{"formula": "Cs2SnI6(111) surface", "sg": "Fm-3m", "case": "film 20.9 angstroms in thickness", "xc": "PBE+D3", "electron affinity [eV]": 5.3}
{"formula": "ordered PbSe0.8Te0.2(100) surface", "sg": "C2/m", "case": "film 12.6 angstroms in thickness", "xc": "PBEsol", "electron affinity [eV]": 4.0}
{"formula": "ordered Ga0.5Al0.5N", "case": "(11-20) slab, approx. thickness 8 Å, B instead of the outermost Ga", "xc": "r2SCAN", "electron affinity [eV]": 3.0}
{"formula": "ZnGa2S4(101) surface", "sg": "I-42m", "case": "film 13.9 angstroms in thickness", "xc": "r2SCAN", "electron affinity [eV]": 4.1}
{"formula": "ordered GaTe0.25Se0.5S0.25", "sg": "P2/m", "case": "2D sheet, thickness of 2 layers", "xc": "HSE06@PBE", "electron affinity [eV]": 3.6}
{"formula": "ScH2Cl(11-20) surface", "sg": "P6/mmm", "case": "film 7.1 angstroms in thickness", "xc": "LDA", "electron affinity [eV]": 4.6}
{"formula": "ordered Si0.5Ge0.5C(100) surface", "sg": "P-4m2", "case": "H-capped slab of thickness 7.9 Å", "xc": "r2SCAN", "electron affinity [eV]": 2.4}
{"formula": "perovskite LuCrO3(100) surface", "case": "film 11.0 angstroms in thickness", "xc": "PBEsol", "remark": "not the ground state", "electron affinity [eV]": 3.6}
{"formula": "GaAl3S6", "sg": "Cm", "case": "(010) surface, 3.6 Å film", "xc": "HSE06@PBE", "electron affinity [eV]": 3.6}
{"formula": "Cd2ZnS2Se(010) surface", "sg": "Imm2", "case": "film 8.3 angstroms in thickness", "xc": "HSE06@PBE", "electron affinity [eV]": 4.1}
{"formula": "Si2CN4(100) surface", "sg": "Aea2", "case": "film 13.8 angstroms in thickness", "xc": "PBEsol", "electron affinity [eV]": 2.9}
{"formula": "CdTe(110) surface", "case": "film 13.6 angstroms in thickness", "xc": "HSE06@PBE", "electron affinity [eV]": 3.6, "measured": "CdTe (F-43m): electron affinity 4.28 eV (p-type)"}